Computed values

Compound	Symmetry	Case	Theory	Result
C	Fd-3m	N on C's site next to O on C's site, charge 0, spin 1/2, about Cs symmetry, nucleus: C with 4 C at 1.49 to 1.55 Å, 1.49 Å from the atom with the most spin	DD-PBE0 on HSE06 geometries	isotropic ¹³C hyperfine coupling a -20.9 MHz; axial ¹³C hyperfine coupling b (A∥ = a + 2b) 0.95 MHz; net spin on the atom (in its Voronoi cell) -0.005 electrons
4H-SiC	P63mc	interstitial Au, 4H polytype, charge +2, spin 1/2, about Cs symmetry, nucleus: C with 4 Si at 1.86 to 1.89 Å, 2.85 Å from the atom with the most spin, mean of 2 alike	HSE06	isotropic ¹³C hyperfine coupling a 11.0 MHz; axial ¹³C hyperfine coupling b (A∥ = a + 2b) 4.98 MHz; net spin on the atom (in its Voronoi cell) 0.044 electrons; net s spin on the atom (in its PAW sphere) 0.003 electrons; net p spin on the atom (in its PAW sphere) 0.026 electrons